According to DFT (r2SCAN), CaAg4Zn2 (I4/mmm) has an average Bader charge of Ca of 1.41 e, an average Bader charge of Ag of -0.44 e and an average Bader charge of Zn of 0.16 e.
At the r2SCAN+rVV10 level, orthorhombic ScSAt (Pmmn) shows an average Bader charge of Sc of 1.83 e, an average Bader charge of S of -1.28 e and an average Bader charge of At of -0.55 e.
At the DFT (r2SCAN) level, tetragonal AgPt$_9$Mn$_2$ (P4/mmm) shows an average Bader charge of Mn of 1.14 e, an average Bader charge of Pt of -0.29 e and an average Bader charge of Ag of 0.33 e.
At the r2SCAN+U level, orthorhombic Cu$_2$LaBa$_2$TlO$_7$ (Pmm2) shows an average Bader charge of Tl of 1.36 e, an average Bader charge of Ba of 1.57 e, an average Bader charge of La of 2.12 e, an average Bader charge of Cu of 1.09 e and an average Bader charge of O of -1.26 e.
At the r2SCAN+rVV10 level, tetragonal Bi$_4$InSr$_2$ (I4/mmm) shows an average Bader charge of Sr of 1.36 e, an average Bader charge of In of -0.11 e and an average Bader charge of Bi of -0.65 e.
At the DFT (r2SCAN) level, tetragonal AlRh$_4$Ca$_2$Si$_3$ (P-4m2) shows an average Bader charge of Ca of 1.42 e, an average Bader charge of Rh of -1.50 e, an average Bader charge of Al of 1.83 e and an average Bader charge of Si of 0.45 e.
At the DFT (r2SCAN) level, tetragonal TaHfC$_2$ (P4/mmm) shows an average Bader charge of Hf of 2.05 e, an average Bader charge of Ta of 2.01 e and an average Bader charge of C of -2.03 e.
At the r2SCAN+U+rVV10 level, tetragonal CrCdCs$_2$Cl$_6$ (I4/mmm) shows an average Bader charge of Cs of 0.87 e, an average Bader charge of Cd of 1.22 e, an average Bader charge of Cr of 1.41 e and an average Bader charge of Cl of -0.73 e.